Computed values

When tetragonal Y5Mg4Zn (space group P4/mmm) is calculated with r2SCAN, the bulk modulus K is 47 GPa.